* aqueous [Hf(C2O4)2(H2O)4], square antiprismatic, singlet, ligand bound by 4 carboxyl O; ligand, in any protonation state: oxalate: B3LYP-D4/C-PCM with no outer waters min. Hf–O bond length (ligand carboxyl O) 2.140 Å, maximum Hf–O(carboxyl) bond distance 2.173 Å, shortest Hf–O(water) distance 2.279 Å, greatest hafnium–oxygen bond length to an aqua ligand 2.295 Å